First-principles data

formula & space group & functional & bulk modulus [GPa] \\
\hline
YZrRe4 & P63mc & r2SCAN & 239 \\
NiGe2F6 & Pa-3, #205 & r²SCAN+U & 14 \\
mercury scandium sulfide (HgSc2S4) & Fd-3m, #227 & r²SCAN+rVV10 & 79 \\
nickel zinc silicide (NiZnSi) & F-43m, #216 & r2SCAN & 142 \\